Computed values

Crystal & Symmetry & System & Functional & Near-Fermi-level density of states (DOS, window half-width ≈ 0.2 eV) [states/eV per atom] & Strain energy per atom [meV per atom] & Average in-plane normal stress (+ tensile, − compressive) [GPa] \\
\hline
MgAu2Ga & P63/mmc & +1.5% biaxial strain in the (11-20) plane & DFT-PBEsol & 0.218 & 3.206 & 2.019 \\